| compound | system | functional | remark | bond dissociation energy (BDE) at 0 K [eV] |
|---|---|---|---|---|
| gas-phase dissociation Zr(SiH3)(NMe2)3 → Zr(SiH3)(NMe2)2 + NMe2 | - | B2GP-PLYP-D3(BJ)//ωB97X-D3(BJ) | not checked against measurements | 4.17 |
| gas-phase dissociation GaCl2(NMe3) → GaCl(NMe3) + Cl | - | CCSD(T)//ωB97X-D3(BJ) | not checked against measurements | 2.67 |
| gas-phase dissociation InCl3(OMe2) → InCl3 + Me2O | - | CCSD(T)//ωB97X-D3(BJ) | not checked against measurements | 1.09 |
| the gas-phase dissociation HfF4(C2H4) → HfF4 + C2H4 | - | CCSD(T)//ωB97X-D3(BJ) | not checked against measurements | 0.32 |
| gas-phase dissociation Cu(acac)(NMe3) → Cu(acac) + NMe3 | acac: acetylacetonato | PBE0-D3(BJ)//ωB97X-D3(BJ) | not checked against measurements | 1.27 |
| TeH(hmds)(g) → TeH(g) + hmds(g) | hmds: bis(trimethylsilyl)amido | B2GP-PLYP-D3(BJ)//ωB97X-D3(BJ) | not checked against measurements | 2.41 |
| the gas-phase dissociation AsMe2(tBu) → AsMe(tBu) + CH3 | - | r2SCAN-D4//ωB97X-D3(BJ) | not checked against measurements | 2.52 |
| gas-phase dissociation IrCp(CO)(NCMe) → IrCp(NCMe) + CO | NCMe: acetonitrile | ωB97M-V//ωB97X-D3(BJ) | not checked against measurements | 1.57 |
| gas-phase dissociation Hf(SiH3)(NMe2)3 → Hf(NMe2)3 + SiH3 | - | ωB97M-V//ωB97X-D3(BJ) | not checked against measurements | 3.20 |
| gas-phase dissociation MgCp(CF3) → Mg(CF3) + Cp | - | ωB97M-V//ωB97X-D3(BJ) | not checked against measurements | 3.67 |
| the gas-phase dissociation Pt(OH)(acac) → Pt(OH) + acac | acac: acetylacetonato | PBE0-D3(BJ)//ωB97X-D3(BJ) | not checked against measurements | 3.46 |
| gas-phase dissociation Ti(NEt2)4 → Ti(NEt2)3 + NEt2 | - | ωB97M-V//ωB97X-D3(BJ) | not checked against measurements | 3.19 |